Calculated properties

crystal	system	method	remark	BE(O 1s) relative to E_vac of the surface prior to adsorption (single-line experimental calibration) [eV]	O 1s core-level shift with respect to the substrate line [eV]
hydroxylated monoclinic HfO2(-111), with 2.3 terminal OH and 2.3 bridging OH per nm²	O atom (in C6H14O2Ti; bonded to C and Ti) of the adsorbed product of the step O-H* + O-Ti(OiPr)3* → (O)2Ti(OiPr)2* + iPrOH (earlier: Ti(OiPr)4 binds at O-H and loses OiPr as iPrOH), coverage 0.76 per nm²	PBEsol ΔSCF on r2SCAN+rVV10 geometries	its lab check passed, but had no case like this; the product may have lower forms	536.31	0.97